First-principles data

According to r2SCAN+U, CoMn7(PO4)12 (P1) has a V/N of 11.5 Å3/atom.